{"formula": "CsCrNb2O7", "sg": "Pmc21, no. 26", "xc": "PBE+U", "largest single-site spin moment (m_max) [μB]": 3.010}